Simulation summary

r2SCAN meta-GGA predicts that Pd2Zn3In (space group P6/mmm) has an avg. Bader vol. (Pd) of 17.7 Å^3, an avg. Bader vol. (Zn) of 13.7 Å^3 and an avg. Bader vol. (In) of 20.4 Å^3.

r2SCAN+rVV10 gives PdSnS4 (space group C2/m) an electron band mass of 0.69 m_e.

r2SCAN+rVV10 gives the 193Ir Mössbauer spectrum of IrTe6Br3 (space group R-3c) a δ_IS (Ir, rel. to Ir metal) of -0.94 mm/s.

r2SCAN+rVV10 gives Ba2MnTiSe6 (space group P-3m1) a ΔE_f of -1.56 eV/atom.